First-principles data

## Ti5Si3 (P63/mcm), dissolved In, rich limits set by the pure elements or spontaneous vacancies, ignoring other compounds
RPBE on r2SCAN geometries results
remark: the same calculation in r2SCAN missed its lab check; this route is in doubt
equilibrium activation energy of diffusion by Ti vacancies, from its most stable site (Ti-rich): 6.47 eV
equilibrium activation energy of diffusion by Ti vacancies, from its most stable site (Si-rich): 3.69 eV